| Formula | System | Theory | Remark | Minimum log10 ratio of the uptake rate on Mo(110) to that on SiOCH at 150 °C | Upper limit of log10 of the uptake rate on Mo(110) over that on SiOCH at 150 °C |
|---|---|---|---|---|---|
| bare Mo(110) surface versus a methylated amorphous SiO2 surface used to model SiOCH, with 2.8 Si-CH3 and 1.4 OH per nm² | initial uptake of bis(ethylcyclopentadienyl)ruthenium with no inhibitor, precursor partial pressure 10 Pa | transition-state theory on r2SCAN+rVV10 (no better than guessing on published processes) | this method missed its lab check on sticking probabilities; first steps on ideal surfaces, not a film's selectivity; one patch of a glass that a learned potential made; the limits are for a further step that takes 1 s or no time; the slab may have a lower form; this approach missed its lab check on selectivity; uptake on Mo(110) may be too high; uptake on SiOCH may be too high | 18.8 | 22.8 |